Simulation summary

r2SCAN gives TiTa5Pt2 [P-4m2] a phonon contribution to the basal-plane electrical resistivity at 300 K of 115.3 μΩ-cm, a 300 K lattice-scattering resistivity along c of 117.3 μΩ-cm, a λ_ep of 0.931 and an electron mean free path λ (300 K) of 2.550 nm.
PBEsol predicts that PtAl3 [P-3m1, No. 164] (in the unit cell of CuAl3) has a phonon contribution to the basal-plane electrical resistivity at 300 K of 8.253 μΩ-cm, a 300 K lattice-scattering resistivity along c of 5.968 μΩ-cm, a λ_ep of 0.432 and an electron mean free path λ (300 K) of 12.67 nm.
r2SCAN predicts that Mg2Zr2Au2AgZn [P-4m2, No. 115] has a phonon contribution to the basal-plane electrical resistivity at 300 K of 21.07 μΩ-cm, a 300 K lattice-scattering resistivity along c of 23.85 μΩ-cm, a λ_ep of 0.261 and an electron mean free path λ (300 K) of 10.33 nm.
r2SCAN gives Sc2RuPd [P4/mmm, No. 123] a phonon contribution to the basal-plane electrical resistivity at 300 K of 7.528 μΩ-cm, a 300 K lattice-scattering resistivity along c of 3.925 μΩ-cm, a λ_ep of 0.087 and an electron mean free path λ (300 K) of 38.58 nm.
PBEsol predicts that LaAu2Si2 [I4/mmm] has a phonon contribution to the basal-plane electrical resistivity at 300 K of 19.11 μΩ-cm, a 300 K lattice-scattering resistivity along c of 31.05 μΩ-cm, a λ_ep of 0.508 and an electron mean free path λ (300 K) of 7.335 nm.
r2SCAN predicts that Zr2PdAuCu2In2 [P-4m2, No. 115] (in the unit cell of Zr2PdNiCu2In2) has a phonon contribution to the basal-plane electrical resistivity at 300 K of 17.02 μΩ-cm, a 300 K lattice-scattering resistivity along c of 18.60 μΩ-cm, a λ_ep of 0.226 and an electron mean free path λ (300 K) of 12.32 nm.
r2SCAN predicts that MgZn6In [P-6m2, No. 187] (in the unit cell of MgCu6In) has a phonon contribution to the basal-plane electrical resistivity at 300 K of 8.568 μΩ-cm, a 300 K lattice-scattering resistivity along c of 7.114 μΩ-cm, a λ_ep of 0.405 and an electron mean free path λ (300 K) of 11.99 nm.
r2SCAN predicts that La4N3 [I4/mmm, No. 139] has a phonon contribution to the basal-plane electrical resistivity at 300 K of 33.77 μΩ-cm, a 300 K lattice-scattering resistivity along c of 58.50 μΩ-cm, a λ_ep of 0.530 and an electron mean free path λ (300 K) of 4.877 nm.
r2SCAN gives Y2Hf2GeSi [P4mm, No. 99] (in the unit cell of Y2Ti2GeSi) a phonon contribution to the basal-plane electrical resistivity at 300 K of 43.29 μΩ-cm, a 300 K lattice-scattering resistivity along c of 148.3 μΩ-cm, a λ_ep of 0.444 and an electron mean free path λ (300 K) of 3.592 nm.
PBEsol predicts that LaRu2Al2B [P4/mmm, No. 123] has a phonon contribution to the basal-plane electrical resistivity at 300 K of 32.05 μΩ-cm, a 300 K lattice-scattering resistivity along c of 18.67 μΩ-cm, a λ_ep of 0.209 and an electron mean free path λ (300 K) of 9.754 nm.
r2SCAN gives Ta2Mo4C3N3 [P3m1, No. 156] a phonon contribution to the basal-plane electrical resistivity at 300 K of 19.70 μΩ-cm, a 300 K lattice-scattering resistivity along c of 672.5 μΩ-cm, a λ_ep of 0.487 and an electron mean free path λ (300 K) of 6.680 nm.
r2SCAN gives Ti2MoSn [P4/mmm, No. 123] a phonon contribution to the basal-plane electrical resistivity at 300 K of 36.21 μΩ-cm, a 300 K lattice-scattering resistivity along c of 29.47 μΩ-cm, a λ_ep of 0.340 and an electron mean free path λ (300 K) of 5.953 nm.